Computed values

[r2SCAN meta-GGA] hexagonal antiperovskite Ba3SbN (21-30) surface (remark: perhaps lowered by a distortion): surface energy γ = 0.55 J/m^2
[r2SCAN meta-GGA] platinum diselenide (0001) surface (space group R-3m): ionization potential (IP) = 5.58 eV
[r²SCAN+U] Li4NiFe3(PO4)4 (space group Pm): mean atomic volume = 10.2 Å³ per atom
[r2SCAN meta-GGA] Sr3MnRuO7 (space group Cmcm): mean atomic volume = 12.8 Å³ per atom
[r²SCAN+rVV10] Bi3SbTe6 (space group P2_1/m): modulus of rigidity (G) = 8 GPa, Young's modulus of elasticity = 22 GPa
[r²SCAN+rVV10] KMgBi (space group P4/nmm): bulk modulus K = 24 GPa
[DFT (PBEsol)] Mg5Ag3 (space group I4/mcm): magnetic moment per atom = 0.00 μB per atom
[r²SCAN+rVV10] Ba3InSe4Cl (space group I4/mcm): magnetic moment per atom = 0.00 μB per atom
[r²SCAN+rVV10] Ti3O5 (space group C2/m) (remark: the magnetic order is undecided): maximum magnetic moment on an individual atom = 0.21 Bohr magnetons, magnetization = 0.00 T, magnitude of the spin polarization at the Fermi level = 0.00 %, lowest energy among non-FM spin configurations, referenced to FM = -4 meV per magnetic atom
[r2SCAN meta-GGA] NiBe3 (space group I4/mmm): magnetic moment per atom = 0.00 μB per atom
[r2SCAN meta-GGA] LuGaN2 (space group Pna21), (110) surface: surface energy γ = 1.52 J/m^2
[r²SCAN+rVV10] Pb2CdTeO6 (space group C2/c): modulus of rigidity (G) = 40 GPa, Young's modulus of elasticity = 109 GPa
[r2SCAN meta-GGA] ZnSc2Se4 (space group Fd-3m): bulk modulus K = 69 GPa
[r²SCAN+rVV10] Bi6MoO12 (space group R-3): bulk modulus K = 84 GPa
[r2SCAN meta-GGA] CsCuO (space group I4/mmm): formation enthalpy = -1.07 eV/atom
[r²SCANh] Sc17AlIr6O36 (space group P1): mean atomic volume = 11.5 Å³ per atom
[r²SCAN+rVV10] La3BiSe6 (space group Pnnm): magnetic moment per atom = 0.00 μB per atom
[r2SCAN meta-GGA] CaZn2As2 (space group P-3m1), (10-11) surface: surface energy γ = 0.48 J/m^2
[HSE06 with spin-orbit coupling where it matters, averaged at 300 K, over all directions] ZnInPTe (space group R3m): HSE06 mean hole effective mass m_h* = 0.36 m_e
[r2SCAN meta-GGA] GdTaSi (space group P4/nmm): mean atomic volume = 21.0 Å³ per atom
[G0W0 from r²SCAN] BaLu2O4 (space group Pnma): bandgap calculated with G0W0 = 5.38 eV
[r2SCAN meta-GGA] Sc6In2O (110) surface (space group Fm-3m): surface energy γ = 1.33 J/m^2
[r²SCAN+rVV10] Bi3InS6 (space group R3m): bulk modulus K = 36 GPa
[RPA on RPBE's orbitals, for r²SCAN's lowest face] HfTiZnN (space group Cmcm): surface formation energy calculated within the random-phase approximation (RPA) = 1.79 J/m^2